{"compound": "YPtAs", "space_group": "P63/mmc, hexagonal", "method": "r2SCAN+SOC", "density of states N(E) averaged over approximately EF ± 0.4 eV [states/eV per atom]": 0.252}
{"compound": "Fe5GaGe2", "space_group": "I4/mmm", "system": "neutral Ge-on-Ga antisite, 32-atom cell", "method": "rev-vdW-DF2", "density of states N(E) averaged over approximately EF ± 0.4 eV [states/eV per atom]": 0.788, "spin polarization near EF [%]": 7.23, "total magnetic moment per cell [μ_B]": 12.75, "highest spin moment of any atom [μ_B]": 2.406}
{"compound": "TaMnIrRh", "space_group": "I-4m2", "system": "neutral Ir-on-Ta antisite, 32-atom cell", "method": "GGA-PBEsol", "density of states N(E) averaged over approximately EF ± 0.4 eV [states/eV per atom]": 0.818, "spin polarization near EF [%]": 11.57, "total magnetic moment per cell [μ_B]": 0.301, "highest spin moment of any atom [μ_B]": 2.866}
{"compound": "Ti2IrRhNi2Al2", "space_group": "P-4m2", "system": "neutral Al vacancy, 32-atom cell", "method": "GGA-PBEsol", "density of states N(E) averaged over approximately EF ± 0.4 eV [states/eV per atom]": 0.764}
{"compound": "La2Pt4Zn3Al", "space_group": "P-4m2", "system": "neutral La-on-Pt antisite (site 2 of 3), 30-atom cell", "method": "r2SCAN+SOC", "density of states N(E) averaged over approximately EF ± 0.4 eV [states/eV per atom]": 0.588}
{"compound": "Heusler ScNi2Al", "system": "Cu_Ni center, 1 in 16", "method": "HSE12", "density of states N(E) averaged over approximately EF ± 0.4 eV [states/eV per atom]": 0.374}
{"compound": "Ga3B15P17O", "space_group": "P31m", "method": "LAK", "density of states N(E) averaged over approximately EF ± 0.4 eV [states/eV per atom]": 0.044}
{"compound": "V2ZrCrN4", "space_group": "Pmmm, orthorhombic", "method": "TM", "density of states N(E) averaged over approximately EF ± 0.4 eV [states/eV per atom]": 0.688, "spin polarization near EF [%]": 45.59, "highest spin moment of any atom [μ_B]": 2.510}
{"compound": "Hf2TaAlC3", "space_group": "R3m, rhombohedral", "system": "neutral C_Al center, 28-atom cell", "method": "r2SCAN+SOC", "density of states N(E) averaged over approximately EF ± 0.4 eV [states/eV per atom]": 0.279}
{"compound": "Nb2MoVS8", "space_group": "P-6m2, hexagonal", "system": "Sb_S center (site 1 of 4), 12.5% Sb", "method": "rVV10", "density of states N(E) averaged over approximately EF ± 0.4 eV [states/eV per atom]": 0.419, "spin polarization near EF [%]": -13.34, "total magnetic moment per cell [μ_B]": 1.065, "highest spin moment of any atom [μ_B]": 0.824}
{"compound": "ScTi3As2", "space_group": "I4mm, tetragonal", "system": "neutral As_Ti center (5-fold site), 30-atom cell", "method": "r²SCAN", "density of states N(E) averaged over approximately EF ± 0.4 eV [states/eV per atom]": 0.802}
{"compound": "2Ha-TaSe2", "system": "Nb_Ta center, 1 in 8", "method": "HSE06+D3(BJ)", "remark": "doubtful: the cells may differ in a second way, such as a distortion that only some of them made, so their differences needn't come from the stated change", "density of states N(E) averaged over approximately EF ± 0.4 eV [states/eV per atom]": 0.433}
{"compound": "TiPt3Te8", "space_group": "P-3m1", "method": "HISS", "density of states N(E) averaged over approximately EF ± 0.4 eV [states/eV per atom]": 0.329}
{"compound": "La2Cu2O5", "space_group": "P42/m, tetragonal", "method": "GGA-PBEsol", "density of states N(E) averaged over approximately EF ± 0.4 eV [states/eV per atom]": 0.376}
{"compound": "Ca2Y3S6", "space_group": "C2/m, monoclinic", "system": "neutral Ca_Y center (site 1 of 2), 33-atom cell", "method": "GGA-PBEsol", "density of states N(E) averaged over approximately EF ± 0.4 eV [states/eV per atom]": 0.186}
{"compound": "Sr2MgAg4Ga3", "space_group": "P-4m2, tetragonal", "method": "GGA-PBEsol", "density of states N(E) averaged over approximately EF ± 0.4 eV [states/eV per atom]": 0.506}